Compound  Symmetry  experiment  Method  Calculated smallest direct band-gap energy Eg,dir [eV]
LiSrAlF6  P-31c  optical gap 10.4 eV (optical absorption edge)  r2SCAN0  11.12